DFT results

| Formula | System | Functional | Remark | Lattice constant a [Å] | Unit-cell parameter b [Å] | Cell parameter along the c axis [Å] | Average distance from the impurity site to the 3 nearest atoms [Å] | Relative change in volume per atom [%] |
|---|---|---|---|---|---|---|---|---|
| orthorhombic CuGeO3 | oxygen-site chlorine (3-fold site), 1 of 24 replaced | r²SCAN+D3(BJ) | not the ground state | 8.352 | 2.944 | 4.921 | 2.420 | 3.091 |